Computed values

Within r2SCAN, AgGa₂Zn₈ (C2/m) is found to have an elastic constant (C44) of 8.0 GPa, an elastic constant (C55) of 39.5 GPa, an elastic constant (C66) of 31.5 GPa, an elastic constant (C15) of -8.8 GPa, an elastic constant (C25) of 1.7 GPa and an elastic constant (C35) of -15.6 GPa. As₂La₆STe₃ (C2/m) was studied in r2SCAN+rVV10, where its elastic constant (C11) equals 154 GPa, its elastic constant (C12) equals 21.0 GPa, its elastic constant (C13) equals 28.2 GPa, its elastic constant (C22) equals 115 GPa, its elastic constant (C23) equals 65.7 GPa and its elastic constant (C33) equals 107 GPa. La₂P₃Pd₄ (I4̄m2) was studied in r2SCAN, where its elastic constant (C11) equals 209 GPa, its elastic constant (C12) equals 82.9 GPa, its elastic constant (C13) equals 86.5 GPa, its elastic constant (C33) equals 214 GPa, its elastic constant (C44) equals 43.3 GPa and its elastic constant (C66) equals 42.0 GPa. Within r2SCAN, CoMg₁₄Zn (Amm2) is found to have an elastic constant (C44) of 24.0 GPa, an elastic constant (C55) of 21.0 GPa and an elastic constant (C66) of 35.0 GPa.